Simulation summary

Compound & Space group & Theory & Remark & B$_{0}$ [GPa] \\
\hline
Ca2Au3 & P-3m1 & DFT-PBEsol & - & 53 \\
VRuGa & I4mm & MACE-MPA-0 (machine-learned potential) & - & 200 \\
YCuIn5 & P4/mmm & DFT-PBEsol & - & 66 \\
BeMg$_{2}$ZnS$_{4}$ & P-42m & DFT-PBEsol & - & 71 \\
Hg$_{4}$CdS$_{5}$ & R3m & Stillinger-Weber (force field) & - & 67 \\
Ta$_{5}$Pt & Cmmm & DFT-PBEsol & - & 228 \\
Fe$_{2}$RuGa$_{3}$ & P4/mmm & DFT-r2SCAN & doubtful: it relaxed to a cell whose proportions differ from the given one's by over 8% & 156 \\
AuSnBi & P3m1 & DFT-r2SCAN & - & 40 \\